Calculated properties

crystal & symmetry & system & functional & work function [eV] & observed \\
\hline
silver platinum oxide (AgPt$_{2}$O$_{4}$) & #166 & (0001) surface & r2SCAN+rVV10 & 5.75 & - \\
Heusler Ni$_{2}$TiIn & - & (331) surface, without spin polarization & r2SCAN & 4.04 & - \\
CaCu5-type LaNi$_{5}$ & - & (21$\bar{3}$0) surface & r2SCAN & 3.49 & LaNi5 (phase not stated): work function 3.47 eV (1200 to 1450 K, thermionic, at maximum emission current, thermionic emission) \\
strontium lanthanum telluride (Sr$_{2}$LaTe$_{3}$) & #139 & (001) surface & r2SCAN & 2.41 & - \\
yttrium gallium telluride (YGaTe) & #164 & (0001) surface & r2SCAN+rVV10 & 5.74 & - \\
yttrium gallium hafnium nitride (Y$_{2}$GaHf$_{3}$N$_{3}$) & #63 & (011) surface & r2SCAN & 3.22 & - \\
La$_{3}$CAs & #62 & (103) surface & r2SCAN & 2.80 & - \\
Ni4Ge3Si & P21/m & (016) surface, no spin & r2SCAN & 4.58 & - \\
scandium hafnium titanium nitride (ScHf$_{2}$Ti$_{6}$N$_{9}$) & #148 & (11$\bar{2}$6) surface & r2SCAN & 2.42 & - \\
strontium tin oxide (Sr$_{3}$SnO) & #194 & (11$\bar{2}$1) surface & r2SCAN & 2.59 & - \\
intermetallic Zr$_{2}$Fe$_{3}$Ni & #166 & (11$\bar{2}$3) surface & r2SCAN & 3.87 & - \\
A15 Nb$_{3}$Ir & - & (321) surface & r2SCAN & 3.86 & - \\
Hf$_{4}$OsIrPd$_{2}$Sn$_{2}$AsTe & #160 & (11$\bar{2}$0) surface & r2SCAN & 4.12 & - \\
intermetallic Mg$_{4}$Zn$_{7}$Al$_{10}$ & #147 & (01$\bar{1}$1) surface & r2SCAN & 4.12 & - \\
GdAl & Pbcm & (140) surface & r2SCAN & 3.44 & - \\
intermetallic Zr$_{6}$Pd$_{2}$Au & #139 & (109) surface & r2SCAN & 3.87 & - \\
hafnium zirconium nitride (Hf$_{2}$Zr$_{3}$N$_{4}$) & #164 & (10$\bar{1}$3) surface & r2SCAN & 2.83 & - \\
CrB-type ZrAl & #63 & (041) surface & r2SCAN & 4.25 & - \\
actinium copper silicide (AcCu$_{2}$Si$_{2}$) & #139 & (102) surface & r2SCAN & 3.25 & - \\
L12 TiAl3 & Pm-3m & (221) surface & r2SCAN & 4.24 & - \\
BaGe3 & P63/mmc & (10-12) surface & r2SCAN+rVV10 & 3.61 & - \\
praseodymium iron germanide (PrFeGe$_{2}$) & #2 & (100) surface & r2SCAN & 4.00 & - \\
Ni$_{4}$GeB & #62 & (001) surface, without spin polarization & r2SCAN & 4.80 & - \\
η2-CuAl & - & (201) surface & RPBE & 4.15 & - \\
AcSn3 & R-3m & (10-14) surface & r2SCAN & 3.82 & - \\
Hf2In4Sn & P4/mbm & (100) surface & PBEsol & 4.19 & - \\
platinum telluride (PtTe$_{6}$) & #148 & (11$\bar{2}$0) surface & r2SCAN+rVV10 & 4.82 & - \\
lutetium nickel silicide (Lu$_{2}$NiSi$_{6}$) & #12 & (221) surface, without spin polarization & r2SCAN & 4.16 & - \\
RhPdAuIn2 & Cmmm & (511) face & r2SCAN+rVV10 & 4.76 & - \\
CaYSi2Te6 & P21 & (20-1) surface & r2SCAN+rVV10 & 5.04 & - \\
intermetallic Pd$_{2}$Cu & #139 & (102) surface & r2SCAN & 4.95 & - \\
B2 RhIn & - & (221) surface & r2SCAN+rVV10 & 4.51 & - \\